Within r2SCAN, Mn7P4 (space group #187) is found to have a volume of 12.6 Å³ per atom.
Hf4TeS3H4Br4 (space group #160) was studied in r2SCAN+D3(BJ), where its volume equals 18.7 Å³ per atom.
Within HSE06, Mg5SeTe4 (space group #119) is found to have a volume of 32.0 Å³ per atom.
Within MACE-MPA-0+D3(BJ) (machine-learned potential), CaMgTe2O8 (space group #164) is found to have a volume of 15.6 Å³ per atom.
Within rVV10, NbW2S3TeSe2 (space group #8) is found to have a volume of 21.5 Å³ per atom.
Within PET-OMat-S (machine-learned potential), HfZrTi2N4 (space group R-3m) is found to have a volume of 10.8 Å³ per atom.
Within PBEsol, BeGeP2 (space group #43) is found to have a volume of 17.3 Å³ per atom.
Mg3S2Te (space group #8) was studied in PBEsol, where its volume equals 25.7 Å³ per atom.